Computed values

When HfTaNbC₂ (#44) (+1% (001) biaxial strain) is calculated with PBEsol (remark: without LO-TO splitting), the highest zone-center phonon frequency is 649 cm⁻¹.

When Ba₂GaO₃Cl (#129) (fixed Ba₂ScO₃Cl cell) is calculated with DD-RSH-CAM, the calculated band gap is 4.37 eV.